When tetragonal In2Te5 in I4/m (+0.75% uniaxial strain along [001]) is calculated with CHGNet 0.3.0 (machine-learned potential), the E_strained − E_unstrained is 0.054 meV atom⁻¹ and the axial stress under uniaxial loading (tensile positive) is 0.064 GPa. We ran PBE on trigonal Ti2Si3C5 in P3m1 (+2.4% uniaxial strain along [1-100]) and found that its E_strained − E_unstrained is 6.270 meV atom⁻¹ and its axial stress under uniaxial loading (tensile positive) is 7.363 GPa. When monoclinic InGaAl2Se6 in Cm (+2.4% biaxial strain in the (001) plane, other dimensions held) is calculated with PET-MAD-S 1.6+D3(BJ) (machine-learned potential), the E_strained − E_unstrained is 8.932 meV atom⁻¹ and the direction-averaged in-plane stress σ_ip (positive for tension) is 2.100 GPa. We ran PET-OMAD-S+D3(BJ) (machine-learned potential) on hexagonal InGaS2 in P-6m2 (-2.25% uniaxial strain along [1-100], other dimensions held) and found that its E_strained − E_unstrained is 3.175 meV atom⁻¹ and its axial stress under uniaxial loading (tensile positive) is -2.136 GPa. When orthorhombic MnCu7Sb4 in Amm2 (+2% uniaxial strain along [001]) is calculated with PET-OMat-S (machine-learned potential), the E_strained − E_unstrained is 2.096 meV atom⁻¹ and the axial stress under uniaxial loading (tensile positive) is 1.984 GPa. When orthorhombic ZrTi2VC4 in Pmmm (-3.6% biaxial strain in the (001) plane, other dimensions held) is calculated with GFN1-xTB (tight binding), the E_strained − E_unstrained is 55.99 meV atom⁻¹ and the direction-averaged in-plane stress σ_ip (positive for tension) is -27.91 GPa. When NaAg4Br5 in C2/m (+0.8% biaxial strain in the (001) plane) is calculated with GFN1-xTB (tight binding), the E_strained − E_unstrained is 0.442 meV atom⁻¹ and the direction-averaged in-plane stress σ_ip (positive for tension) is 0.365 GPa. We ran WC on hexagonal ScMg2Se3F in P-6m2 (-1.5% biaxial strain in the (0001) plane) and found that its E_strained − E_unstrained is 4.931 meV atom⁻¹ and its direction-averaged in-plane stress σ_ip (positive for tension) is -2.950 GPa. We ran PBEsol on monoclinic SnSi3CGe3 in Cm (+1.5% biaxial strain in the (001) plane) and found that its E_strained − E_unstrained is 4.646 meV atom⁻¹ and its direction-averaged in-plane stress σ_ip (positive for tension) is 2.534 GPa. We ran SevenNet-0 (machine-learned potential) on perovskite SrVO3 (-0.5% biaxial strain in the (111) plane) and found that its E_strained − E_unstrained is 0.443 meV atom⁻¹ and its direction-averaged in-plane stress σ_ip (positive for tension) is -1.196 GPa. When monoclinic Cd3ZnS4 in Pm (+1% biaxial strain in the (001) plane, other dimensions held) is calculated with PET-MAD-S 1.6 (machine-learned potential), the E_strained − E_unstrained is 2.077 meV atom⁻¹ and the direction-averaged in-plane stress σ_ip (positive for tension) is 1.370 GPa. We ran PBE on Cd3B2Sn3C2 in P-6m2 (-0.8% biaxial strain in the (0001) plane) and found that its E_strained − E_unstrained is 1.369 meV atom⁻¹ and its direction-averaged in-plane stress σ_ip (positive for tension) is -1.350 GPa. When trigonal WSiC2 in P3m1 (+3% shear strain between [1-100] and [0001]) is calculated with PET-OMat-S (machine-learned potential), the E_strained − E_unstrained is 1.440 meV atom⁻¹ and the shear stress is 1.016 GPa. We ran LDA on tetragonal KCdSb in P4/nmm (-1% biaxial strain in the (001) plane) and found that its E_strained − E_unstrained is 1.266 meV atom⁻¹ and its direction-averaged in-plane stress σ_ip (positive for tension) is -0.680 GPa. We ran PET-MAD-S 1.6 (machine-learned potential) on orthorhombic Hf2TiN3 in Immm (-1.5% biaxial strain in the (010) plane) and found that its E_strained − E_unstrained is 9.143 meV atom⁻¹ and its direction-averaged in-plane stress σ_ip (positive for tension) is -9.333 GPa. We ran LDA on monoclinic InBAl2As4 in Pm (-1.6% uniaxial strain along [100]) and found that its E_strained − E_unstrained is 1.560 meV atom⁻¹ and its axial stress under uniaxial loading (tensile positive) is -1.427 GPa.